Calculated properties

## cubic Ti<sub>3</sub>VC<sub>4</sub> (Pm-3m)
DFT (r2SCAN) results
density of electronic states g(E) within roughly 0.4 eV on either side of the Fermi level: 0.285 states/eV per atom
Hill-averaged shear modulus G<sub>H</sub>: 199.0 GPa
Young's modulus (Voigt–Reuss–Hill average): 481.0 GPa
highest Γ-point phonon frequency of the simulation cell: 620.1 cm^-1
ν<sub>H</sub>: 0.208
longitudinal wave velocity of the polycrystalline aggregate: 10.27 km/s

## K2PtSb2 (Cmcm)
hybrid DFT (HSE06) results
remark: without LO-TO splitting
highest-frequency Γ mode without LO–TO splitting: 214 cm^-1